Relaxed structures from a DFT study of Ta on Si's site at the Si core of the Lomer edge dislocation in SiC (F-43m)

They can include metastable forms and reference structures, such as a clean host or a free molecule. Learned potentials proposed many of the starting structures, and made any amorphous part.

The defect in the dipole's cell (C280Si279Ta, net moment 0.9 μB), relaxed in r2SCAN:
560
Lattice="15.3561 -15.482 -1.5404 15.3562 15.482 1.5401 0 0 12.3218" pbc="T T T"
Si 15.308 -13.823 0
C 13.914 -12.652 0
C 16.966 -12.726 0
Si 15.748 -9.396 0.001
Si 18.83 -9.437 0.004
Si 12.738 -9.318 0
Si 9.729 -9.207 0
C 20.435 -8.355 0
C 14.277 -8.264 0
C 17.315 -8.305 0
C 8.188 -8.194 0.001
C 11.27 -8.206 0
Si 6.648 -5.165 0.001
Si 9.727 -5.161 0
Si 12.736 -5.068 0
Si 15.734 -4.987 0.001
Si 18.822 -4.948 0.001
Si 21.965 -4.879 0.001
Si 25.117 -4.88 0.001
C 8.185 -4.175 0.001
C 5.173 -4.064 0.003
C 11.194 -4.054 -0.001
C 14.165 -3.905 0
C 17.217 -3.861 0.001
C 20.34 -3.792 0.001
C 26.744 -3.792 0
C 23.542 -3.693 0.001
Si 7.026 -1.063 0.001
Si 9.341 -1.025 -0.004
Si 4.122 -0.717 0.013
Si 12.207 -0.674 0
Si 1.102 -0.595 0.002
Si 15.256 -0.582 0
Si 18.357 -0.516 0.001
Si 28.722 -0.519 0
Si 21.55 -0.366 0.001
Si 25.531 -0.367 0.001
C 5.809 0.321 0.057
C 15.064 -14.908 1.54
Si 14.073 -11.564 1.541
Si 17.122 -11.631 1.541
C 18.759 -10.56 1.542
C 15.664 -10.49 1.541
C 12.677 -10.374 1.54
Si 8.188 -7.184 1.541
Si 11.274 -7.186 1.54
Si 14.288 -7.194 1.54
Si 17.327 -7.191 1.541
Si 20.436 -7.202 1.541
Si 23.543 -7.204 1.542
C 6.641 -6.176 1.541
C 9.734 -6.174 1.54
C 12.777 -6.116 1.54
C 15.789 -6.082 1.541
C 18.869 -6.076 1.541
C 21.988 -6.036 1.541
Si 8.191 -3.175 1.541
Si 5.242 -3.026 1.543
Si 11.126 -3.011 1.538
Si 14.045 -2.821 1.541
Si 17.099 -2.76 1.541
Si 20.256 -2.667 1.542
Si 26.825 -2.668 1.541
Si 23.539 -2.537 1.541
C 6.766 -2.053 1.546
C 9.6 -2.039 1.536
C 3.911 -1.778 1.55
C 12.447 -1.756 1.54
C 15.468 -1.67 1.54
C 18.562 -1.613 1.541
C 28.522 -1.614 1.541
C 21.772 -1.481 1.541
C 25.312 -1.481 1.541
Si 10.158 1.436 1.541
Si 3.037 1.592 1.543
Si 13.336 1.597 1.54
Si 16.421 1.66 1.54
Si 19.439 1.756 1.541
Si 27.646 1.757 1.54
Si 22.254 2.084 1.541
Si 24.832 2.085 1.541
C 8.193 2.416 1.535
C 4.773 2.656 1.546
C 11.602 2.66 1.538
C 14.766 2.759 1.539
C 17.817 2.83 1.54
C 20.701 3.047 1.541
C 26.386 3.049 1.54
C 23.544 3.322 1.541
Si 6.628 5.95 1.543
Si 9.763 5.959 1.547
Si 12.907 6.043 1.542
Si 15.984 6.084 1.54
Si 18.994 6.161 1.541
Si 22.002 6.273 1.541
C 8.191 7.113 1.541
C 11.304 7.136 1.543
C 14.419 7.179 1.541
C 17.455 7.217 1.541
C 20.461 7.275 1.541
Si 18.99 10.403 1.542
Si 12.905 10.532 1.541
Si 15.99 10.486 1.541
C 14.51 11.619 1.541
C 17.558 11.567 1.542
Si 6.226 1.45 1.572
Si 15.311 -13.821 3.08
C 13.916 -12.652 3.081
C 16.969 -12.726 3.081
Si 15.748 -9.395 3.081
Si 18.828 -9.438 3.081
Si 12.738 -9.318 3.081
Si 9.729 -9.208 3.081
C 20.432 -8.353 3.081
C 14.276 -8.263 3.081
C 17.314 -8.304 3.081
C 8.188 -8.195 3.081
C 11.27 -8.206 3.081
Si 6.65 -5.163 3.081
Si 9.728 -5.16 3.08
Si 12.736 -5.068 3.08
Si 15.734 -4.987 3.081
Si 18.822 -4.948 3.081
Si 21.965 -4.879 3.082
Si 25.117 -4.879 3.081
C 8.187 -4.174 3.08
C 5.177 -4.062 3.082
C 11.196 -4.054 3.079
C 14.166 -3.906 3.081
C 17.218 -3.861 3.081
C 20.341 -3.792 3.082
C 26.745 -3.791 3.081
C 23.542 -3.693 3.081
Si 7.042 -1.039 3.085
Si 9.341 -1.034 3.081
Si 4.168 -0.684 3.082
Si 12.205 -0.676 3.081
Si 1.118 -0.588 3.081
Si 15.255 -0.583 3.081
Si 18.357 -0.516 3.081
Si 28.727 -0.518 3.081
Si 21.55 -0.366 3.082
Si 25.533 -0.366 3.081
C 5.898 0.375 3.089
C 10.483 0.379 3.08
C 2.796 0.511 3.081
C 13.582 0.516 3.079
C 16.668 0.575 3.08
C 19.763 0.672 3.081
C 27.325 0.673 3.081
C 22.725 1.068 3.081
C 24.362 1.069 3.081
Si 8.188 3.587 3.083
Si 4.906 3.769 3.088
Si 11.471 3.765 3.08
Si 14.609 3.851 3.08
Si 17.658 3.917 3.08
Si 20.609 4.098 3.081
Si 26.478 4.1 3.081
Si 23.544 4.286 3.081
C 6.596 4.785 3.081
C 9.78 4.786 3.08
C 12.972 4.923 3.08
C 16.068 4.993 3.08
C 19.054 5.108 3.081
C 22.014 5.269 3.081
C 25.074 5.27 3.081
Si 11.296 8.282 3.082
Si 14.403 8.288 3.081
Si 17.441 8.283 3.081
Si 20.458 8.293 3.081
C 9.742 9.447 3.082
C 12.863 9.408 3.082
C 15.941 9.397 3.082
C 18.952 9.361 3.082
Si 17.674 12.645 3.086
Si 14.625 12.718 3.082
C 16.257 13.805 3.082
C 15.064 -14.908 4.621
Si 14.073 -11.564 4.621
Si 17.122 -11.631 4.62
C 18.76 -10.56 4.621
C 15.665 -10.49 4.621
C 12.677 -10.374 4.621
Si 8.189 -7.184 4.621
Si 11.274 -7.185 4.621
Si 14.288 -7.194 4.621
Si 17.327 -7.191 4.621
Si 20.436 -7.202 4.621
Si 23.543 -7.204 4.62
C 6.642 -6.176 4.621
C 9.735 -6.174 4.621
C 12.777 -6.115 4.621
C 15.789 -6.082 4.622
C 18.869 -6.076 4.622
C 21.989 -6.036 4.621
Si 8.19 -3.173 4.621
Si 5.249 -3.02 4.621
Si 11.128 -3.013 4.621
Si 14.046 -2.821 4.621
Si 17.099 -2.76 4.622
Si 20.256 -2.667 4.622
Si 26.826 -2.667 4.621
Si 23.54 -2.538 4.622
C 6.769 -2.05 4.62
C 9.604 -2.045 4.621
C 3.927 -1.763 4.621
C 12.449 -1.757 4.621
C 15.468 -1.67 4.621
C 18.562 -1.612 4.622
C 28.525 -1.613 4.621
C 21.772 -1.481 4.622
C 25.314 -1.48 4.621
Si 6.243 1.445 4.621
Si 10.149 1.437 4.62
Si 3.046 1.597 4.621
Si 13.333 1.598 4.62
Si 16.42 1.66 4.621
Si 19.439 1.756 4.621
Si 27.647 1.758 4.621
Si 22.254 2.084 4.622
Si 24.832 2.085 4.621
C 8.183 2.412 4.62
C 4.781 2.655 4.622
C 11.598 2.658 4.619
C 14.764 2.759 4.62
C 17.816 2.83 4.62
C 20.701 3.047 4.621
C 26.386 3.048 4.621
C 23.544 3.322 4.621
Si 9.753 5.949 4.621
Si 6.623 5.952 4.621
Si 12.902 6.04 4.62
Si 15.982 6.083 4.62
Si 18.993 6.161 4.621
Si 22.002 6.273 4.621
C 8.187 7.112 4.621
C 11.298 7.131 4.62
C 14.416 7.177 4.62
C 17.454 7.216 4.621
C 20.461 7.274 4.621
Si 18.993 10.405 4.622
Si 12.906 10.533 4.621
Si 15.993 10.488 4.622
C 14.512 11.62 4.622
C 17.561 11.568 4.624
Si 15.308 -13.823 6.161
C 13.915 -12.652 6.161
C 16.967 -12.726 6.161
Si 15.749 -9.395 6.161
Si 18.831 -9.437 6.159
Si 12.738 -9.318 6.161
Si 9.73 -9.207 6.161
C 20.435 -8.354 6.162
C 14.277 -8.264 6.161
C 17.315 -8.305 6.162
C 8.188 -8.194 6.161
C 11.271 -8.206 6.161
Si 6.65 -5.163 6.161
Si 9.728 -5.16 6.161
Si 12.736 -5.068 6.162
Si 15.735 -4.988 6.162
Si 18.823 -4.948 6.162
Si 21.965 -4.879 6.162
Si 25.118 -4.879 6.161
C 8.188 -4.175 6.161
C 5.176 -4.062 6.159
C 11.196 -4.054 6.162
C 14.166 -3.906 6.162
C 17.218 -3.861 6.162
C 20.341 -3.792 6.162
C 26.745 -3.791 6.161
C 23.542 -3.693 6.162
Si 7.041 -1.039 6.156
Si 9.341 -1.034 6.16
Si 4.169 -0.684 6.159
Si 12.205 -0.676 6.161
Si 1.118 -0.588 6.161
Si 15.255 -0.583 6.161
Si 18.357 -0.516 6.162
Si 28.727 -0.518 6.161
Si 21.55 -0.366 6.162
Si 25.533 -0.366 6.161
C 5.897 0.375 6.154
C 10.482 0.379 6.16
C 2.797 0.512 6.162
C 13.581 0.516 6.16
C 16.668 0.576 6.161
C 19.763 0.672 6.161
C 27.325 0.673 6.161
C 22.725 1.068 6.162
C 24.362 1.069 6.161
Si 8.189 3.587 6.158
Si 4.907 3.769 6.156
Si 11.471 3.765 6.159
Si 14.609 3.851 6.16
Si 17.658 3.916 6.161
Si 20.609 4.098 6.162
Si 26.478 4.1 6.161
Si 23.544 4.286 6.161
C 6.596 4.785 6.162
C 9.78 4.786 6.161
C 12.972 4.923 6.159
C 16.068 4.993 6.16
C 19.054 5.107 6.161
C 22.014 5.269 6.161
C 25.074 5.27 6.161
Si 11.296 8.282 6.159
Si 14.403 8.288 6.16
Si 17.442 8.283 6.161
Si 20.459 8.293 6.161
C 9.742 9.447 6.161
C 12.863 9.408 6.16
C 15.94 9.396 6.16
C 18.953 9.361 6.161
Si 14.629 12.72 6.161
Si 17.683 12.654 6.161
C 16.263 13.809 6.161
C 15.057 -14.91 7.701
Si 14.073 -11.564 7.701
Si 17.12 -11.634 7.701
C 18.763 -10.561 7.702
C 15.666 -10.49 7.702
C 12.678 -10.373 7.701
Si 8.188 -7.184 7.701
Si 11.274 -7.186 7.701
Si 14.289 -7.194 7.702
Si 17.328 -7.192 7.702
Si 20.437 -7.202 7.702
Si 23.545 -7.204 7.701
C 6.641 -6.176 7.701
C 9.734 -6.174 7.701
C 12.778 -6.116 7.702
C 15.789 -6.082 7.702
C 18.869 -6.076 7.702
C 21.989 -6.036 7.702
Si 8.191 -3.176 7.701
Si 5.242 -3.026 7.698
Si 11.126 -3.011 7.703
Si 14.045 -2.821 7.702
Si 17.099 -2.759 7.702
Si 20.256 -2.667 7.702
Si 26.825 -2.668 7.701
Si 23.539 -2.538 7.702
C 6.767 -2.055 7.694
C 9.6 -2.04 7.705
C 3.912 -1.778 7.692
C 12.447 -1.756 7.702
C 15.468 -1.67 7.701
C 18.562 -1.613 7.702
C 28.522 -1.614 7.701
C 21.772 -1.481 7.702
C 25.312 -1.481 7.702
Si 10.157 1.436 7.699
Si 6.231 1.452 7.667
Si 3.037 1.592 7.7
Si 13.336 1.597 7.7
Si 16.421 1.66 7.701
Si 19.439 1.756 7.702
Si 27.646 1.757 7.701
Si 22.254 2.084 7.702
Si 24.832 2.085 7.702
C 8.193 2.415 7.704
C 4.776 2.656 7.7
C 11.601 2.66 7.7
C 14.766 2.759 7.7
C 17.817 2.83 7.701
C 20.701 3.047 7.702
C 26.386 3.049 7.701
C 23.544 3.322 7.702
Si 6.628 5.951 7.699
Si 9.763 5.96 7.694
Si 12.907 6.043 7.698
Si 15.984 6.084 7.7
Si 18.994 6.161 7.701
Si 22.003 6.273 7.701
C 8.191 7.113 7.7
C 11.304 7.136 7.697
C 14.419 7.179 7.699
C 17.455 7.217 7.701
C 20.462 7.274 7.701
Si 18.993 10.405 7.7
Si 12.906 10.532 7.7
Si 15.993 10.487 7.699
C 14.512 11.619 7.7
C 17.561 11.568 7.698
Si 15.299 -13.825 9.241
C 13.91 -12.652 9.242
C 16.956 -12.729 9.241
Si 15.749 -9.396 9.242
Si 18.832 -9.438 9.242
Si 12.738 -9.318 9.242
Si 9.73 -9.207 9.242
C 20.436 -8.355 9.242
C 14.277 -8.264 9.242
C 17.316 -8.306 9.242
C 8.188 -8.194 9.242
C 11.271 -8.206 9.242
Si 6.648 -5.165 9.241
Si 9.727 -5.161 9.242
Si 12.736 -5.068 9.242
Si 15.734 -4.988 9.242
Si 18.823 -4.948 9.242
Si 21.965 -4.88 9.242
Si 25.118 -4.88 9.242
C 8.185 -4.176 9.241
C 5.173 -4.064 9.239
C 11.194 -4.054 9.242
C 14.166 -3.906 9.242
C 17.217 -3.861 9.242
C 20.341 -3.792 9.242
C 26.744 -3.792 9.241
C 23.542 -3.693 9.242
Si 7.029 -1.066 9.239
Si 9.342 -1.026 9.245
Si 4.122 -0.719 9.23
Si 12.207 -0.674 9.242
Si 1.103 -0.595 9.24
Si 15.256 -0.582 9.242
Si 18.357 -0.516 9.242
Si 28.722 -0.52 9.241
Si 21.55 -0.366 9.242
Si 25.531 -0.367 9.242
C 5.816 0.32 9.184
C 10.484 0.387 9.245
C 2.779 0.504 9.24
C 13.584 0.517 9.241
C 16.67 0.575 9.241
C 19.764 0.672 9.242
C 27.322 0.673 9.242
C 22.725 1.068 9.242
C 24.361 1.068 9.242
Si 8.245 3.609 9.233
Si 4.914 3.776 9.224
Si 11.488 3.77 9.239
Si 14.616 3.852 9.24
Si 17.66 3.917 9.241
Si 20.61 4.098 9.242
Si 26.478 4.1 9.241
Si 23.544 4.287 9.242
C 6.611 4.779 9.246
C 9.804 4.807 9.232
C 12.982 4.928 9.238
C 16.072 4.994 9.24
C 19.056 5.108 9.242
C 22.014 5.269 9.242
C 25.074 5.27 9.242
Si 11.297 8.282 9.24
Si 14.404 8.288 9.24
Si 17.442 8.283 9.241
Si 20.458 8.293 9.241
C 9.743 9.447 9.241
C 12.863 9.408 9.24
C 15.941 9.397 9.24
C 18.952 9.361 9.24
Si 17.674 12.645 9.236
Si 14.625 12.718 9.24
C 16.258 13.805 9.24
C 15.056 -14.909 10.782
Si 14.072 -11.564 10.782
Si 17.121 -11.634 10.782
C 18.763 -10.561 10.782
C 15.666 -10.49 10.782
C 12.678 -10.373 10.782
Si 8.188 -7.184 10.782
Si 11.274 -7.186 10.782
Si 14.289 -7.194 10.782
Si 17.328 -7.192 10.782
Si 20.437 -7.202 10.783
Si 23.545 -7.204 10.783
C 6.64 -6.176 10.782
C 9.734 -6.174 10.782
C 12.777 -6.116 10.782
C 15.789 -6.083 10.782
C 18.869 -6.076 10.782
C 21.989 -6.036 10.782
Si 8.187 -3.179 10.782
Si 5.236 -3.033 10.782
Si 11.123 -3.011 10.782
Si 14.044 -2.821 10.782
Si 17.099 -2.759 10.783
Si 20.256 -2.667 10.783
Si 26.824 -2.669 10.782
Si 23.539 -2.538 10.782
C 6.756 -2.062 10.781
C 9.594 -2.04 10.782
C 3.909 -1.777 10.782
C 12.445 -1.756 10.782
C 15.467 -1.67 10.782
C 18.561 -1.613 10.782
C 28.52 -1.614 10.782
C 21.772 -1.481 10.783
C 25.311 -1.481 10.782
Ta 6.386 1.444 10.778
Si 10.192 1.468 10.781
Si 3.008 1.572 10.784
Si 13.347 1.602 10.781
Si 16.425 1.66 10.782
Si 19.441 1.756 10.782
Si 27.643 1.757 10.782
Si 22.254 2.084 10.782
Si 24.831 2.085 10.782
C 8.368 2.461 10.78
C 4.732 2.653 10.786
C 11.637 2.666 10.78
C 14.777 2.76 10.78
C 17.82 2.83 10.781
C 20.702 3.048 10.782
C 26.385 3.049 10.782
C 23.543 3.322 10.782
Si 6.629 5.952 10.782
Si 9.766 5.96 10.781
Si 12.909 6.043 10.781
Si 15.985 6.084 10.781
Si 18.994 6.161 10.782
Si 22.003 6.273 10.782
C 8.192 7.112 10.782
C 11.305 7.135 10.781
C 14.42 7.179 10.781
C 17.456 7.218 10.781
C 20.461 7.275 10.782
Si 18.99 10.403 10.78
Si 12.905 10.532 10.781
Si 15.991 10.486 10.781
C 14.51 11.618 10.781
C 17.558 11.567 10.78
C 10.484 0.386 12.317
C 2.777 0.503 12.326
C 13.584 0.517 12.32
C 16.67 0.575 12.322
C 19.764 0.672 12.322
C 27.321 0.673 12.322
C 22.725 1.068 12.323
C 24.361 1.068 12.322
Si 8.246 3.609 12.33
Si 4.912 3.776 12.343
Si 11.489 3.77 12.323
Si 14.616 3.852 12.321
Si 17.66 3.917 12.322
Si 20.61 4.098 12.323
Si 26.478 4.1 12.322
Si 23.544 4.286 12.322
C 6.611 4.778 12.318
C 9.804 4.806 12.33
C 12.982 4.928 12.322
C 16.072 4.994 12.322
C 19.056 5.108 12.322
C 22.014 5.269 12.322
C 25.074 5.27 12.322
Si 11.297 8.282 12.323
Si 14.404 8.288 12.322
Si 17.441 8.283 12.322
Si 20.458 8.293 12.322
C 9.742 9.447 12.322
C 12.863 9.408 12.322
C 15.94 9.397 12.322
C 18.952 9.362 12.322
Si 17.67 12.643 12.322
Si 14.622 12.717 12.322
C 16.254 13.803 12.322
